First-principles data

With PET-OMat-S (machine-learned potential), we obtain for Zr₂Hf₂CN₃ (#25) an atomic volume of 12 A^3/atom.
With r²SCAN, we obtain for BiSb₃O₈ (#5) an atomic volume of 13 A^3/atom.
Calculations on Ba₄AsP (#123) with r2SCAN+SOC yield an atomic volume of 39 A^3/atom.
With HSE06, we obtain for CsCl-type AlY an atomic volume of 23 A^3/atom.